Relaxed structures from a DFT study of the recoil ejection of SiH from the surface of Si0.5Ge0.5(100)-(2×1), with one H on each dimer atom, then modified (added O: 0.8 per nm²); 1 Si-Ge and 1 Si-O bonds to the surface and whose Si lies 1.38 Å below the highest atom

They can include metastable forms, forms that only their symmetry keeps from distorting, and reference structures, such as a clean host or a free molecule. Many lattices were held, and may come from another functional. Learned potentials proposed many of the starting structures, and made any amorphous part.

A slab (28 Ge, 24 H, 1 O and 28 Si atoms), relaxed in r2SCAN with the first 32 atoms held:
81
Lattice="11.0667 0 0 0 11.0667 0 0 0 24.8" pbc="T T F"
H 3.598 0.842 2.015
H 9.121 0.841 2.006
H 4.704 1.916 2.021
H 10.257 1.954 2.036
H 0.807 3.582 2.037
H 6.372 3.599 2.016
H 1.93 4.685 2.029
H 7.483 4.721 2.046
H 9.133 6.326 2.044
H 3.584 6.371 2
H 4.724 7.489 2.036
H 10.237 7.505 2.044
H 0.831 9.102 2.049
H 6.342 9.119 2.042
H 1.928 10.234 2.016
H 7.467 10.225 2.018
Ge 2.767 0 2.959
Ge 8.3 0 2.959
Si 0 2.767 2.959
Ge 5.533 2.767 2.959
Ge 2.767 5.533 2.959
Si 8.3 5.533 2.959
Si 0 8.3 2.959
Si 5.533 8.3 2.959
Si 1.383 1.383 4.343
Ge 6.917 1.383 4.343
Si 4.15 4.15 4.343
Ge 9.683 4.15 4.343
Si 1.383 6.917 4.343
Si 6.917 6.917 4.343
Ge 4.15 9.683 4.343
Ge 9.683 9.683 4.343
Si 2.719 2.813 5.673
Si 0.053 5.52 5.712
Ge 5.53 5.536 5.717
Ge 2.744 8.281 5.744
Si 8.264 8.296 5.681
Si 5.546 11.047 5.7
Ge 0.002 0.045 5.762
Ge 8.344 2.729 5.785
Ge 4.123 1.385 6.972
Si 6.947 4.164 7.038
Ge 9.682 6.926 7.013
Si 1.36 4.125 7.143
Si 1.402 9.715 7.072
Ge 6.893 9.654 7.137
Si 9.721 1.385 7.24
Ge 4.147 6.915 7.219
Ge 5.538 2.789 8.344
Si 8.289 5.528 8.34
Ge 11.049 8.385 8.423
Si 2.799 11.051 8.357
Si 0.046 2.747 8.593
Ge 2.703 5.509 8.637
Si 5.544 8.292 8.619
Ge 8.298 11.049 8.606
Si 1.535 1.311 9.814
Si 6.939 6.768 9.801
Si 4.13 9.773 9.823
Ge 6.834 1.452 9.907
Ge 4.229 4.087 9.93
Ge 9.646 4.236 9.851
Si 9.584 9.533 9.936
Ge 1.278 7.028 9.973
Si 5.033 0.455 11.099
Ge 3.321 2.194 11.135
Si 6.052 5.05 11.105
Si 10.504 6.053 11.15
Ge 8.689 7.681 11.115
O 10.355 10.347 11.149
Ge 7.784 3.321 11.152
Ge 2.379 8.866 11.177
Si 0.858 10.777 11.382
H 5.395 0.044 12.484
H 5.715 5.491 12.487
H 10.828 5.648 12.546
H 8.258 8.103 12.534
H 2.865 2.532 12.57
H 8.188 2.957 12.597
H 2.906 8.419 12.56
H 0.957 0.239 12.767
